First-principles data

Calculations on neutral tellurium on the selenium site ($\mathrm{Te_{Se}}$) (site 3 of 3) in Mg$_2$Zn$_4$Se$_3$Te$_3$ [Cm] (periodic cell with 36 atoms) with hybrid DFT (HSE06) yield a calculated largest energy gap near the Fermi level of 2.237 eV and a calculated HOMO-LUMO gap of 2.237 eV.